Calculated properties

Compound; Space group; Method; Result
Li2EuSiSe4; I-42m; r2SCAN shifted to the HSE06 gap; "long-wavelength limit of the optical refractive index n_∞ 2.19; optical dielectric constant 4.80; optical constant n at 589 nm 2.28; Δn (long-wavelength limit) 0.021; birefringence at a wavelength of 589 nm 0.024; lowest photon energy with direct absorption coefficient α_dir ≥ 1 μm⁻¹ 2.92 eV"
ordered Hg0.4Cd0.6Se0.2S0.8; I-4m2, #119; r2SCAN+rVV10 shifted to the HSE06 gap; "long-wavelength limit of the optical refractive index n_∞ 2.63; optical dielectric constant 6.91; optical constant n at 589 nm 2.65; Δn (long-wavelength limit) 0.043; birefringence at a wavelength of 589 nm 0.118; lowest photon energy with direct absorption coefficient α_dir ≥ 1 μm⁻¹ 1.07 eV"
Br2 Cl2 In1 O1 Ta1; C2, #5; r2SCAN+rVV10 shifted to the HSE06 gap; "long-wavelength limit of the optical refractive index n_∞ 2.30; optical dielectric constant 5.30; optical constant n at 589 nm 2.56; Δn (long-wavelength limit) 0.247; birefringence at a wavelength of 589 nm 0.534; lowest photon energy with direct absorption coefficient α_dir ≥ 1 μm⁻¹ 2.50 eV"
Rb2MnCl6; Fm-3m; r2SCAN+U+rVV10 shifted to the HSE06 gap; "long-wavelength limit of the optical refractive index n_∞ 1.98; optical dielectric constant 3.93; optical constant n at 589 nm 2.20; lowest photon energy with direct absorption coefficient α_dir ≥ 1 μm⁻¹ 2.45 eV; calculated blueshift of the absorption onset from the bandgap 0.42 eV; lowest photon energy with direct absorption coefficient α_dir ≥ 10 μm⁻¹ 2.70 eV"
C4 Cs1 F9 O3 S1; P2_1, #4; r2SCAN+rVV10 shifted to the HSE06 gap; "long-wavelength limit of the optical refractive index n_∞ 1.48; optical dielectric constant 2.18; optical constant n at 589 nm 1.48; Δn (long-wavelength limit) 0.029; birefringence at a wavelength of 589 nm 0.028; Abbe number V_d 86"
C24H16Cu4N30; P-1; r2SCAN+rVV10 shifted to the HSE06 gap; "long-wavelength limit of the optical refractive index n_∞ 2.07; optical dielectric constant 4.28; optical constant n at 589 nm 2.37; Δn (long-wavelength limit) 0.697; birefringence at a wavelength of 589 nm 0.851; lowest photon energy with direct absorption coefficient α_dir ≥ 1 μm⁻¹ 2.09 eV"
F12 In2 O1 Zr3; R-3m, #166; r2SCAN shifted to the HSE06 gap; "long-wavelength limit of the optical refractive index n_∞ 1.77; optical dielectric constant 3.13; optical constant n at 589 nm 1.81; Δn (long-wavelength limit) 0.009; birefringence at a wavelength of 589 nm 0.010; Abbe number V_d 30"
Cr1 Li1 P2 Se6; C2, #5; r2SCAN+rVV10 shifted to the HSE06 gap; "long-wavelength limit of the optical refractive index n_∞ 2.75; optical dielectric constant 7.56; optical constant n at 589 nm 3.10; Δn (long-wavelength limit) 0.427; birefringence at a wavelength of 589 nm 0.568; lowest photon energy with direct absorption coefficient α_dir ≥ 1 μm⁻¹ 2.33 eV"
Li2 S4 Si1 Sr1; I-42m, #121; r2SCAN shifted to the HSE06 gap; "long-wavelength limit of the optical refractive index n_∞ 2.10; optical dielectric constant 4.41; optical constant n at 589 nm 2.16; Δn (long-wavelength limit) 0.010; birefringence at a wavelength of 589 nm 0.012; Abbe number V_d 25"
Np1 O4 Tl2; I4/mmm, #139; r2SCAN shifted to the HSE06 gap; "long-wavelength limit of the optical refractive index n_∞ 2.25; optical dielectric constant 5.06; optical constant n at 589 nm 2.34; Δn (long-wavelength limit) 0.063; birefringence at a wavelength of 589 nm 0.043; Abbe number V_d 18"
In2 O6 Sc1 Y1; R3, #146; r2SCAN shifted to the HSE06 gap; "long-wavelength limit of the optical refractive index n_∞ 1.98; optical dielectric constant 3.93; optical constant n at 589 nm 2.02; Δn (long-wavelength limit) 0.047; birefringence at a wavelength of 589 nm 0.050; Abbe number V_d 34"
Fe1 Se5 U2; C2/c, #15; r2SCAN shifted to the HSE06 gap; "long-wavelength limit of the optical refractive index n_∞ 3.51; optical dielectric constant 12.3; optical constant n at 589 nm 3.30; Δn (long-wavelength limit) 0.497; birefringence at a wavelength of 589 nm 0.855; lowest photon energy with direct absorption coefficient α_dir ≥ 1 μm⁻¹ 1.26 eV"